Simulation summary

At the binary-encounter-Bethe (BEB) theory on Hartree-Fock orbitals with an ωB97M-V threshold level, gaseous RuO2I2 (name: diiododioxoruthenium) (remark: not checked against measurements; its ionization threshold is unsure; Hartree-Fock's electronic state may differ from DFT's) shows a total electron-impact ionization cross section at 10 eV of 0.0949 Å², a total electron-impact ionization cross section at 12 eV of 0.965 Å², a total electron-impact ionization cross section at 15 eV of 3.11 Å², a total electron-impact ionization cross section at 20 eV of 6.63 Å², a total electron-impact ionization cross section at 30 eV of 11.3 Å² and a total electron-impact ionization cross section at 50 eV of 14.9 Å².

According to binary-encounter-Bethe (BEB) theory on Hartree-Fock orbitals with an ωB97M-V threshold, gaseous Pt(CO)2 (name: dicarbonylplatinum) (remark: not checked against measurements; Hartree-Fock's electronic state may differ from DFT's) has a total electron-impact ionization cross section at 10 eV of 0.212 Å², a total electron-impact ionization cross section at 12 eV of 0.819 Å², a total electron-impact ionization cross section at 15 eV of 2.08 Å², a total electron-impact ionization cross section at 20 eV of 4.00 Å², a total electron-impact ionization cross section at 30 eV of 7.35 Å² and a total electron-impact ionization cross section at 50 eV of 10.3 Å².

At the binary-encounter-Bethe (BEB) theory on Hartree-Fock orbitals with an ωB97M-V threshold level, gaseous SbCl2(NHMe) (name: dichloro(methylamido)antimony) (remark: not checked against measurements) shows a total electron-impact ionization cross section at 10 eV of 0.100 Å², a total electron-impact ionization cross section at 12 eV of 0.580 Å², a total electron-impact ionization cross section at 15 eV of 2.34 Å², a total electron-impact ionization cross section at 20 eV of 5.92 Å², a total electron-impact ionization cross section at 30 eV of 10.8 Å² and a total electron-impact ionization cross section at 50 eV of 14.7 Å².

At the binary-encounter-Bethe (BEB) theory on Hartree-Fock orbitals with an ωB97M-V threshold level, gaseous Si(NMe2)3(OH) (name: tris(dimethylamino)(hydroxy)silane) (remark: not checked against measurements) shows a total electron-impact ionization cross section at 10 eV of 0.445 Å², a total electron-impact ionization cross section at 12 eV of 1.30 Å², a total electron-impact ionization cross section at 15 eV of 3.08 Å², a total electron-impact ionization cross section at 20 eV of 8.52 Å², a total electron-impact ionization cross section at 30 eV of 17.3 Å² and a total electron-impact ionization cross section at 50 eV of 25.1 Å².

At the binary-encounter-Bethe (BEB) theory on Hartree-Fock orbitals with an ωB97M-V threshold level, gaseous PMe2(OtBu) (name: (tert-butoxy)dimethylphosphine) (remark: not checked against measurements) shows a total electron-impact ionization cross section at 10 eV of 0.416 Å², a total electron-impact ionization cross section at 12 eV of 0.931 Å², a total electron-impact ionization cross section at 15 eV of 2.34 Å², a total electron-impact ionization cross section at 20 eV of 6.82 Å², a total electron-impact ionization cross section at 30 eV of 13.7 Å² and a total electron-impact ionization cross section at 50 eV of 19.6 Å².

According to binary-encounter-Bethe (BEB) theory on Hartree-Fock orbitals with an ωB97M-V threshold, gaseous Al(OSiH3) (name: (siloxo)aluminium) (remark: not checked against measurements) has a total electron-impact ionization cross section at 10 eV of 0.223 Å², a total electron-impact ionization cross section at 12 eV of 0.778 Å², a total electron-impact ionization cross section at 15 eV of 1.94 Å², a total electron-impact ionization cross section at 20 eV of 3.99 Å², a total electron-impact ionization cross section at 30 eV of 6.61 Å² and a total electron-impact ionization cross section at 50 eV of 8.31 Å².

At the binary-encounter-Bethe (BEB) theory on Hartree-Fock orbitals with an ωB97M-V threshold level, gaseous BMe2(SMe) (name: (methanethiolato)dimethylborane) (remark: not checked against measurements) shows a total electron-impact ionization cross section at 10 eV of 0.120 Å², a total electron-impact ionization cross section at 12 eV of 0.623 Å², a total electron-impact ionization cross section at 15 eV of 1.89 Å², a total electron-impact ionization cross section at 20 eV of 5.21 Å², a total electron-impact ionization cross section at 30 eV of 9.86 Å² and a total electron-impact ionization cross section at 50 eV of 13.6 Å².

According to binary-encounter-Bethe (BEB) theory on Hartree-Fock orbitals with an ωB97M-V threshold, gaseous Cu(OMe) (name: methoxocopper) (remark: not checked against measurements; Hartree-Fock's electronic state may differ from DFT's) has a total electron-impact ionization cross section at 10 eV of 0.343 Å², a total electron-impact ionization cross section at 12 eV of 0.791 Å², a total electron-impact ionization cross section at 15 eV of 1.50 Å², a total electron-impact ionization cross section at 20 eV of 2.99 Å², a total electron-impact ionization cross section at 30 eV of 5.14 Å² and a total electron-impact ionization cross section at 50 eV of 7.25 Å².

According to binary-encounter-Bethe (BEB) theory on Hartree-Fock orbitals with an ωB97M-V threshold, gaseous WF2(OH) (name: difluoro(hydroxo)tungsten) (remark: not checked against measurements; Hartree-Fock's electronic state may differ from DFT's; a ground state's spin is unsure) has a total electron-impact ionization cross section at 10 eV of 0.195 Å², a total electron-impact ionization cross section at 12 eV of 0.521 Å², a total electron-impact ionization cross section at 15 eV of 1.03 Å², a total electron-impact ionization cross section at 20 eV of 2.27 Å², a total electron-impact ionization cross section at 30 eV of 4.73 Å² and a total electron-impact ionization cross section at 50 eV of 7.05 Å².

According to binary-encounter-Bethe (BEB) theory on Hartree-Fock orbitals with an ωB97M-V threshold, gaseous ZnH(OtBu) (name: (tert-butoxo)hydridozinc) (remark: not checked against measurements) has a total electron-impact ionization cross section at 10 eV of 0.0714 Å², a total electron-impact ionization cross section at 12 eV of 0.365 Å², a total electron-impact ionization cross section at 15 eV of 1.52 Å², a total electron-impact ionization cross section at 20 eV of 4.66 Å², a total electron-impact ionization cross section at 30 eV of 9.47 Å² and a total electron-impact ionization cross section at 50 eV of 13.8 Å².

According to binary-encounter-Bethe (BEB) theory on Hartree-Fock orbitals with an ωB97M-V threshold, gaseous Al(O)H (name: hydridooxoaluminium) (remark: not checked against measurements) has a total electron-impact ionization cross section at 10 eV of 0.0200 Å², a total electron-impact ionization cross section at 12 eV of 0.438 Å², a total electron-impact ionization cross section at 15 eV of 1.21 Å², a total electron-impact ionization cross section at 20 eV of 2.51 Å², a total electron-impact ionization cross section at 30 eV of 4.13 Å² and a total electron-impact ionization cross section at 50 eV of 5.31 Å².

At the binary-encounter-Bethe (BEB) theory on Hartree-Fock orbitals with an ωB97M-V threshold level, gaseous PI2 (name: phosphorus diiodide) (remark: not checked against measurements) shows a total electron-impact ionization cross section at 10 eV of 0.289 Å², a total electron-impact ionization cross section at 12 eV of 1.65 Å², a total electron-impact ionization cross section at 15 eV of 4.33 Å², a total electron-impact ionization cross section at 20 eV of 7.94 Å², a total electron-impact ionization cross section at 30 eV of 11.9 Å² and a total electron-impact ionization cross section at 50 eV of 14.0 Å².

At the binary-encounter-Bethe (BEB) theory on Hartree-Fock orbitals with an ωB97M-V threshold level, gaseous RuMeF2 (name: difluoro(methyl)ruthenium) (remark: not checked against measurements; Hartree-Fock's electronic state may differ from DFT's) shows a total electron-impact ionization cross section at 10 eV of 0.00542 Å², a total electron-impact ionization cross section at 12 eV of 0.104 Å², a total electron-impact ionization cross section at 15 eV of 0.446 Å², a total electron-impact ionization cross section at 20 eV of 1.96 Å², a total electron-impact ionization cross section at 30 eV of 4.82 Å² and a total electron-impact ionization cross section at 50 eV of 7.60 Å².

At the binary-encounter-Bethe (BEB) theory on Hartree-Fock orbitals with an ωB97M-V threshold level, gaseous Ge(O)Me2 (name: dimethyloxogermanium) (remark: not checked against measurements) shows a total electron-impact ionization cross section at 10 eV of 0.109 Å², a total electron-impact ionization cross section at 12 eV of 0.445 Å², a total electron-impact ionization cross section at 15 eV of 1.33 Å², a total electron-impact ionization cross section at 20 eV of 3.51 Å², a total electron-impact ionization cross section at 30 eV of 6.88 Å² and a total electron-impact ionization cross section at 50 eV of 9.76 Å².

At the binary-encounter-Bethe (BEB) theory on Hartree-Fock orbitals with an ωB97M-V threshold level, gaseous RhI (name: rhodium monoiodide) (remark: not checked against measurements; its ionization threshold is unsure; Hartree-Fock's electronic state may differ from DFT's) shows a total electron-impact ionization cross section at 10 eV of 1.06 Å², a total electron-impact ionization cross section at 12 eV of 2.50 Å², a total electron-impact ionization cross section at 15 eV of 4.63 Å², a total electron-impact ionization cross section at 20 eV of 7.36 Å², a total electron-impact ionization cross section at 30 eV of 10.3 Å² and a total electron-impact ionization cross section at 50 eV of 11.9 Å².

According to binary-encounter-Bethe (BEB) theory on Hartree-Fock orbitals with an ωB97M-V threshold, gaseous ZnH(iPr) (name: hydrido(isopropyl)zinc) (remark: not checked against measurements) has a total electron-impact ionization cross section at 10 eV of 0.184 Å², a total electron-impact ionization cross section at 12 eV of 0.551 Å², a total electron-impact ionization cross section at 15 eV of 1.71 Å², a total electron-impact ionization cross section at 20 eV of 4.24 Å², a total electron-impact ionization cross section at 30 eV of 7.86 Å² and a total electron-impact ionization cross section at 50 eV of 10.9 Å².